First-principles data

HSE06 gives Au substituting for Si in β-SiC (3C polytype, charge 0, spin 3/2, about Td symmetry, nucleus: Si with 4 C at 1.88 to 1.89 Å, 5.34 Å from the atom with the most spin, mean of 12 alike) (remark: the isotropic part lacks core polarization) a ²⁹Si HFC A_xx (principal value of smallest magnitude) of 0.42 MHz, a ²⁹Si A-tensor principal component of second-largest magnitude of 0.77 MHz and a ²⁹Si HF tensor principal value A_ii (largest in magnitude) of 0.81 MHz.